Computed values

[DFT (PBEsol)] C49 TiSi2 in Cmcm, (001) surface, 5.3 Å film: work function Φ = 4.5 eV; vs observed: TiSi2 (Fddd): work function = 3.95 eV
[r2SCAN meta-GGA] (110)-oriented marcasite-type copper diselenide surface, 7.9 Å thick: work function Φ = 5.3 eV
[revPBE] Si5C, (11-20) film, about 7 Å thick ({110} on the underlying cubic axes), with Sn for the outermost Si: work function Φ = 4.2 eV
[r2SCAN meta-GGA] NiPdGeSi, slab model of the (010) surface, ≈12-Å-thick layer with the outermost Ge substituted by Pt, indices in the ordered crystal's lattice basis: work function Φ = 4.9 eV
[DFT (PBE)] (010)-oriented Ta2ZrC3 surface in Immm, 4.6 Å thick: work function Φ = 3.1 eV
[DFT (PBE)] (110)-oriented aluminum antimonide surface, 6.5 Å thick: work function Φ = 4.9 eV; vs observed: work function = 4.86 eV (single crystal, (110) face, 300 K)
[DFT-LDA] (11-20)-oriented niobium phosphide surface in P-6m2, 6.7 Å thick: work function Φ = 4.3 eV
[r2SCAN meta-GGA] (001)-oriented NaCl-type thorium monoantimonide surface, 12.6 Å thick: work function Φ = 3.4 eV
[DFT (PBEsol)] (11-20)-oriented GaBNSb surface in R3m, 5.2 Å thick: work function Φ = 4.5 eV
[r2SCAN meta-GGA] (110)-oriented BiPb surface in P4/mmm, 10.0 Å thick: work function Φ = 3.7 eV
[DFT (PBEsol)] (001)-oriented Pt3Li2B surface in P4_332, 6.8 Å thick: work function Φ = 4.6 eV
[r2SCAN meta-GGA] (010)-oriented Mo2Ti surface in Fmmm, 11.4 Å thick: work function Φ = 4.6 eV
[PW91] (100)-oriented WTi2Si6 surface in C2/m, 8.1 Å thick: work function Φ = 4.2 eV
[DFT (PBE)] (11-20)-oriented strontium subnitride surface in R-3m, 5.7 Å thick: work function Φ = 2.1 eV
[r2SCAN meta-GGA] (001)-oriented NbTa2Ge6 surface in C222, 6.8 Å thick: work function Φ = 4.4 eV
[DFT (PBEsol)] (11-20)-oriented CuTi surface in P-6m2, 8.1 Å thick: work function Φ = 3.3 eV
[PBE+rVV10L] (110)-oriented AlNiReLu surface in F-43m, 4.4 Å thick: work function Φ = 3.2 eV
[DFT (PBE)] (110)-oriented NiPt2Co surface in Pmmm, 4.4 Å thick: work function Φ = 5.3 eV
[r2SCAN meta-GGA] (001)-oriented B31 rhodium germanide surface, 6.5 Å thick: work function Φ = 4.7 eV
[DFT (PBEsol)] tetragonal LaC2 in I4/mmm, (001) surface, 6.5 Å film (remark: doubtful): work function Φ = 4.1 eV
[DFT (PBEsol)] (100)-oriented tetragonal Ni2BaAs2 surface, 4.2 Å thick: work function Φ = 4.3 eV
[rev-vdW-DF2] hexagonal WSi2 in P6422, (0001) surface, 8.9 Å film: work function Φ = 4.5 eV; vs observed: WSi2 (I4/mmm): work function = 4.62 eV
[DFT (PBEsol)] AuCu5, (001) film, about 13 Å thick ({111} on the underlying cubic axes), with Zn for the outermost Cu: work function Φ = 4.6 eV
[DFT (PBE)] GeSSe, As at the Se position (As_Se) in a sheet, 1 of 12 replaced (remark: doubtful): work function Φ = 5.8 eV